| compound | case | method | remark | BE(Ru 3d5/2) relative to the Fermi edge with single-line experimental calibration [eV] | Ru 3d5/2 chemical shift referenced to the substrate's own Ru 3d5/2 line [eV] |
|---|---|---|---|---|---|
| bare Ru(0001) surface | surface Ru atom (bonded to 9 Ru, and to 2 C of the adsorbate; 0.2 Å above the adsorbate-free surface's top heavy atom) beside the adsorbed product of the step Ru(dmbd)(CO)3 → Ru(dmbd)(CO)2* + CO* (dmbd = 2,3-dimethylbutadiene), at a coverage of 0.99/nm² | RPBE ΔSCF on r2SCAN+rVV10 geometries | its lab check passed, but had no case like this; the product may have lower forms | 279.76 | -0.24 |